| Formula | Space group | Theory | Remark | Excess enthalpy over a mechanical mixture of I4/m Ba₂CaReS₆ and I4/m Sr₂CaReS₆ [meV atom⁻¹] |
|---|---|---|---|---|
| ReCaSrBaS₆ | I4̄ | PBE | doubtful: the cell and its end members may not have kept one structure | -0.708 |